DFT results

TASK run on In₂Au₄Ca in No. 139, -3% biaxial strain in the (100) plane finished: density of states within about 0.2 eV of the Fermi energy = 0.251 states/eV per atom
r²SCAN+rVV10 run on NiTe₂ in No. 194 finished: mass density = 7.308 g/cm3, mean nearest-neighbour distance = 2.585 Å, lattice parameter a = 3.710 Å, c-axis length = 11.97 Å, shortest interatomic distance involving Ni = 2.585 Å; vs measured: NiTe2 (hexagonal, P-3m1): density = 7.575 g/cm³ (300 K)
PET-OMAD-S (machine-learned potential) run on Mg₇S₂Se₂Te₃ in No. 160, -2.25% biaxial strain in the (11-20) plane finished: strain energy Es = 5.639 meV atom⁻¹, ⟨σ∥⟩ (tension positive) = -1.409 GPa
PET-OMat-S (machine-learned potential) run on SrCsCO₃F in No. 187, -3% biaxial strain in the (11-20) plane finished: volume per atom = 18 Å³ per atom
rev-vdW-DF2 run on CoI₃ in No. 12, +1.6% uniaxial strain along [010], other dimensions held finished: theoretical smallest valence-to-conduction band gap at the same k-point = 0.661 eV
HISS+SOC run on CBrN in R3m finished: theoretical smallest valence-to-conduction band gap at the same k-point = 7.645 eV
HSE06+D3(BJ) run on V5Te2 in I4/mmm finished: density of states within about 0.2 eV of the Fermi energy = 0.560 states/eV per atom
PBEsol run on AgGe₂Te₃ in No. 12, C2/m order finished: volume per atom = 24 Å³ per atom
HSE06 run on Ba2SrAlO in P4/mmm, on the lattice of Ba2SrInO finished: C33 = 60.24 GPa, C44 = 27.39 GPa, VRH Poisson's ratio = 0.229, isotropic aggregate VP = 3.753 km/s, shear sound speed (polycrystalline) = 2.224 km/s, Debye temperature from elastic constants = 231.3 K
PBEsol run on Cs2Cu2ZrTe4 in C222, -0.75% biaxial strain in the (001) plane finished: theoretical energy gap = 1.1 eV
EAM (force field) run on Ag₄Pd₂Ti in No. 12 (remark: doubtful: it relaxed to a cell whose proportions differ from the given one's by over 8%) finished: volume per atom = 16 Å³ per atom
SevenNet-0+D3(BJ) (machine-learned potential) run on ordered Zr₀.₅Ti₀.₅PdSi in No. 160 finished: min. optical phonon freq. at Γ (imag. as negative) = 51.17 cm^-1
TASK run on Au2Ni3B2 in C2/m finished: density of states within about 0.2 eV of the Fermi energy = 0.341 states/eV per atom
r2SCAN run on Hf₂OBr₅ in No. 139 finished: ΔHf = -1.8 eV per atom
PET-OMat-S (machine-learned potential) run on Ni₂LaB₂C in No. 139 finished: ΔHf = -0.5 eV per atom
HSE06 run on ZnTiLa₂As₂O₂ in No. 115 finished: density of states within about 0.2 eV of the Fermi energy = 0.348 states/eV per atom, GH = 45.21 GPa, VRH Young's modulus = 114.6 GPa, C11 = 165.3 GPa, C12 = 51.67 GPa, C13 = 50.34 GPa